Simulation summary

With r2SCAN+D3(BJ)-ATM, we obtain for Ta on the Al site (Ta_{Al}) in chalcopyrite AgAlSe₂ (1 in every 8 substituted) a total magnetization of the cell of 2 μ_B and a highest spin moment of any atom of 1.170 μ_B.
With rev-vdW-DF2, we obtain for Mg on the Nb site (Mg_{Nb}) in A15 Nb₃Al (1 in every 24 substituted) a DOS near E_F (about ±0.4 eV) of 1.067 states/eV per atom.
With HSE12s, we obtain for O3 V1 Y1(001) surface (Pnma) (5.2 Å thick layer) (remark: doubtful: this k-mesh is coarse for a metal) an ionization energy of 5.53 eV.
With r2SCAN, we obtain for VMo8 (I4/mmm) a cell length a of 9.393 Å and a c-axis length of 3.134 Å.
Calculations on Sc on the In site (Sc_{In}) in antiperovskite Ni₃InN (1 in every 8 substituted) with SCAN+rVV10 yield a DOS near E_F (about ±0.4 eV) of 0.400 states/eV per atom.
With PET-OMat-S+D3(BJ) (machine-learned potential), we obtain for Br1 Cl2 Cs3 (P3̄m1) a heat of formation of -2.16 eV atom⁻¹.
With HSE06, we obtain for Ag3 Al3 Cu1(110) surface (I4mm) (10.5 Å thick layer) (remark: doubtful: it includes the strain energy of another functional's geometry) a surface formation energy of 0.90 J/m2.
Calculations on Mo1 Si1 (P4/nmm) with PBEsol yield a DOS near E_F (about ±0.4 eV) of 0.360 states/eV per atom.
Calculations on CsCl-type CoAl with LDA yield a DOS near E_F (about ±0.4 eV) of 0.502 states/eV per atom.
With SG4, we obtain for Ba2 Mg1 O3(001) surface (C2/c) (12.5 Å thick layer) an electron affinity χ of 1.28 eV.
Calculations on a 2D form of S2 Ti1 (C2/m) (2 ML) with r2SCAN yield an electron affinity χ of 5.86 eV.
Calculations on Ni3 Ti5 (Im3̄m) with MACE-MPA-0 (machine-learned potential) yield a K_0 of 134 GPa.